DFT results

Calculations on Ga2I3 (space group P2_1/c) with r2SCAN with spin–orbit coupling yield a spin-orbit-induced spin splitting in the valence band of 0.00 meV, a valence-band linear Rashba/Dresselhaus spin-splitting coefficient of 0.00 eV Å, a spin-splitting energy ΔE (CB) of 0.00 meV and a spin-splitting strength α in the conduction band of 0.00 eV Å.
With r2SCAN with spin–orbit coupling, we obtain for Cd6NiO8 (space group Fm-3m) a spin-orbit-induced spin splitting in the valence band of 0.00 meV, a valence-band linear Rashba/Dresselhaus spin-splitting coefficient of 0.00 eV Å, a spin-splitting energy ΔE (CB) of 0.00 meV and a spin-splitting strength α in the conduction band of 0.00 eV Å.
Calculations on Rb2Y2HfSe6 (space group C2/m) with r2SCAN with spin–orbit coupling yield a spin-orbit-induced spin splitting in the valence band of 0.00 meV, a valence-band linear Rashba/Dresselhaus spin-splitting coefficient of 0.00 eV Å, a spin-splitting energy ΔE (CB) of 0.00 meV and a spin-splitting strength α in the conduction band of 0.00 eV Å.
Calculations on Fr2NaLuCl6 (space group Fm-3m) with r2SCAN with spin–orbit coupling yield a spin-orbit-induced spin splitting in the valence band of 0.00 meV, a valence-band linear Rashba/Dresselhaus spin-splitting coefficient of 0.00 eV Å, a spin-splitting energy ΔE (CB) of 0.00 meV and a spin-splitting strength α in the conduction band of 0.00 eV Å.
Calculations on SrPdTe (space group P6_3/mmc) with r2SCAN with spin–orbit coupling yield a spin-orbit-induced spin splitting in the valence band of 0.00 meV, a valence-band linear Rashba/Dresselhaus spin-splitting coefficient of 0.00 eV Å, a spin-splitting energy ΔE (CB) of 0.00 meV and a spin-splitting strength α in the conduction band of 0.00 eV Å.
With r2SCAN with spin–orbit coupling, we obtain for CaI2·2H2O (space group C2/m) a spin-orbit-induced spin splitting in the valence band of 0.00 meV, a valence-band linear Rashba/Dresselhaus spin-splitting coefficient of 0.00 eV Å, a spin-splitting energy ΔE (CB) of 0.00 meV and a spin-splitting strength α in the conduction band of 0.00 eV Å.
Calculations on CaYInCl6 (space group P-31c) with r2SCAN with spin–orbit coupling yield a spin-orbit-induced spin splitting in the valence band of 0.00 meV, a valence-band linear Rashba/Dresselhaus spin-splitting coefficient of 0.00 eV Å, a spin-splitting energy ΔE (CB) of 0.00 meV and a spin-splitting strength α in the conduction band of 0.00 eV Å.
Calculations on AcRuTlH6 (space group P3m1) with r2SCAN with spin–orbit coupling yield a spin-orbit-induced spin splitting in the valence band of 44 meV and a spin-splitting energy ΔE (CB) of 29 meV.
Calculations on Sr3BCNCl2 (space group Pnma) with r2SCAN with spin–orbit coupling yield a spin-orbit-induced spin splitting in the valence band of 0.00 meV, a valence-band linear Rashba/Dresselhaus spin-splitting coefficient of 0.00 eV Å, a spin-splitting energy ΔE (CB) of 0.00 meV and a spin-splitting strength α in the conduction band of 0.00 eV Å.
With r2SCAN with spin–orbit coupling, we obtain for CsHgRhCl6 (space group P312) a spin-orbit-induced spin splitting in the valence band of 26 meV, a valence-band linear Rashba/Dresselhaus spin-splitting coefficient of 0.14 eV Å and a spin-splitting energy ΔE (CB) of 4 meV.
With r2SCAN with spin–orbit coupling, we obtain for C2H3AgN6O2 (space group P2_1/c) a spin-orbit-induced spin splitting in the valence band of 0.00 meV, a valence-band linear Rashba/Dresselhaus spin-splitting coefficient of 0.00 eV Å, a spin-splitting energy ΔE (CB) of 0.00 meV and a spin-splitting strength α in the conduction band of 0.00 eV Å.
Calculations on KTl4Cl5 (space group Immm) with r2SCAN with spin–orbit coupling yield a spin-orbit-induced spin splitting in the valence band of 0.00 meV, a valence-band linear Rashba/Dresselhaus spin-splitting coefficient of 0.00 eV Å, a spin-splitting energy ΔE (CB) of 0.00 meV and a spin-splitting strength α in the conduction band of 0.00 eV Å.
Calculations on Pb2PtF8 (space group C2/m) with r2SCAN with spin–orbit coupling yield a spin-orbit-induced spin splitting in the valence band of 0.00 meV, a valence-band linear Rashba/Dresselhaus spin-splitting coefficient of 0.00 eV Å, a spin-splitting energy ΔE (CB) of 0.00 meV and a spin-splitting strength α in the conduction band of 0.00 eV Å.
With r2SCAN with spin–orbit coupling, we obtain for KAcPtO3 (space group C2/m) a spin-orbit-induced spin splitting in the valence band of 0.00 meV, a valence-band linear Rashba/Dresselhaus spin-splitting coefficient of 0.00 eV Å, a spin-splitting energy ΔE (CB) of 0.00 meV and a spin-splitting strength α in the conduction band of 0.00 eV Å.
With r2SCAN with spin–orbit coupling, we obtain for Ag3NbF8 (space group C222) a spin-orbit-induced spin splitting in the valence band of 18 meV, a spin-splitting energy ΔE (CB) of 6 meV and a spin-splitting strength α in the conduction band of 0.06 eV Å.
With r2SCAN with spin–orbit coupling, we obtain for Tl2GaPaCl8 (space group P2/m) a spin-orbit-induced spin splitting in the valence band of 0.00 meV, a valence-band linear Rashba/Dresselhaus spin-splitting coefficient of 0.00 eV Å, a spin-splitting energy ΔE (CB) of 0.00 meV and a spin-splitting strength α in the conduction band of 0.00 eV Å.
Calculations on gamma-Sn3N4 with r2SCAN with spin–orbit coupling yield a spin-orbit-induced spin splitting in the valence band of 0.00 meV, a valence-band linear Rashba/Dresselhaus spin-splitting coefficient of 0.00 eV Å, a spin-splitting energy ΔE (CB) of 0.00 meV and a spin-splitting strength α in the conduction band of 0.00 eV Å.
Calculations on KH3P2O6 (space group P2_1/c) with r2SCAN with spin–orbit coupling yield a spin-orbit-induced spin splitting in the valence band of 0.00 meV, a valence-band linear Rashba/Dresselhaus spin-splitting coefficient of 0.00 eV Å, a spin-splitting energy ΔE (CB) of 0.00 meV and a spin-splitting strength α in the conduction band of 0.00 eV Å.
With r2SCAN with spin–orbit coupling, we obtain for Mg5Si2O8F2 (space group P2_1/c) a spin-orbit-induced spin splitting in the valence band of 0.00 meV, a valence-band linear Rashba/Dresselhaus spin-splitting coefficient of 0.00 eV Å, a spin-splitting energy ΔE (CB) of 0.00 meV and a spin-splitting strength α in the conduction band of 0.00 eV Å.
Calculations on ordered Rb0.25Na0.75CaCl3 (space group Im-3) with r2SCAN with spin–orbit coupling yield a spin-orbit-induced spin splitting in the valence band of 0.00 meV, a valence-band linear Rashba/Dresselhaus spin-splitting coefficient of 0.00 eV Å, a spin-splitting energy ΔE (CB) of 0.00 meV and a spin-splitting strength α in the conduction band of 0.00 eV Å.
With r2SCAN with spin–orbit coupling, we obtain for Ba2WO5 (space group Pnma) a spin-orbit-induced spin splitting in the valence band of 0.00 meV, a valence-band linear Rashba/Dresselhaus spin-splitting coefficient of 0.00 eV Å, a spin-splitting energy ΔE (CB) of 0.00 meV and a spin-splitting strength α in the conduction band of 0.00 eV Å.
With r2SCAN with spin–orbit coupling, we obtain for BaV(BF4)F6 (space group Pnma) a spin-orbit-induced spin splitting in the valence band of 0.00 meV, a valence-band linear Rashba/Dresselhaus spin-splitting coefficient of 0.00 eV Å, a spin-splitting energy ΔE (CB) of 0.00 meV and a spin-splitting strength α in the conduction band of 0.00 eV Å.
Calculations on Sr2OSe (space group P2_1/c) with r2SCAN with spin–orbit coupling yield a spin-orbit-induced spin splitting in the valence band of 0.00 meV, a valence-band linear Rashba/Dresselhaus spin-splitting coefficient of 0.00 eV Å, a spin-splitting energy ΔE (CB) of 0.00 meV and a spin-splitting strength α in the conduction band of 0.00 eV Å.
With r2SCAN with spin–orbit coupling, we obtain for Ag2PdO2 (space group C2/m) a spin-orbit-induced spin splitting in the valence band of 0.00 meV, a valence-band linear Rashba/Dresselhaus spin-splitting coefficient of 0.00 eV Å, a spin-splitting energy ΔE (CB) of 0.00 meV and a spin-splitting strength α in the conduction band of 0.00 eV Å.
With r2SCAN with spin–orbit coupling, we obtain for Cd5Te4S (space group R3m) a spin-orbit-induced spin splitting in the valence band of 0.00 meV, a spin-splitting energy ΔE (CB) of 0.00 meV and a spin-splitting strength α in the conduction band of 0.35 eV Å.
With r2SCAN with spin–orbit coupling, we obtain for La3BiS6 (space group Cmc2_1) a spin-orbit-induced spin splitting in the valence band of 0.00 meV, a valence-band linear Rashba/Dresselhaus spin-splitting coefficient of 0.05 eV Å, a spin-splitting energy ΔE (CB) of 44 meV and a spin-splitting strength α in the conduction band of 0.29 eV Å.
With r2SCAN with spin–orbit coupling, we obtain for C15H22AlNO (space group P-1) a spin-orbit-induced spin splitting in the valence band of 0.00 meV, a valence-band linear Rashba/Dresselhaus spin-splitting coefficient of 0.00 eV Å, a spin-splitting energy ΔE (CB) of 0.00 meV and a spin-splitting strength α in the conduction band of 0.00 eV Å.
Calculations on Cs4V2O3S4 (space group Pnma) with r2SCAN with spin–orbit coupling yield a spin-orbit-induced spin splitting in the valence band of 0.00 meV, a valence-band linear Rashba/Dresselhaus spin-splitting coefficient of 0.00 eV Å, a spin-splitting energy ΔE (CB) of 0.00 meV and a spin-splitting strength α in the conduction band of 0.00 eV Å.
With r2SCAN with spin–orbit coupling, we obtain for LiAg4F5 (space group I4) a spin-orbit-induced spin splitting in the valence band of 0.00 meV and a spin-splitting energy ΔE (CB) of 0.00 meV.
With r2SCAN with spin–orbit coupling, we obtain for CaAl12Si4O27 (space group P-3) a spin-orbit-induced spin splitting in the valence band of 0.00 meV, a valence-band linear Rashba/Dresselhaus spin-splitting coefficient of 0.00 eV Å, a spin-splitting energy ΔE (CB) of 0.00 meV and a spin-splitting strength α in the conduction band of 0.00 eV Å.
With r2SCAN with spin–orbit coupling, we obtain for Cs5AuO2(CO3) (space group Pmm2) a spin-orbit-induced spin splitting in the valence band of 8 meV, a valence-band linear Rashba/Dresselhaus spin-splitting coefficient of 0.18 eV Å and a spin-splitting energy ΔE (CB) of 0.00 meV.
With r2SCAN with spin–orbit coupling, we obtain for YMgAlSe4 (space group Imma) a spin-orbit-induced spin splitting in the valence band of 0.00 meV, a valence-band linear Rashba/Dresselhaus spin-splitting coefficient of 0.00 eV Å, a spin-splitting energy ΔE (CB) of 0.00 meV and a spin-splitting strength α in the conduction band of 0.00 eV Å.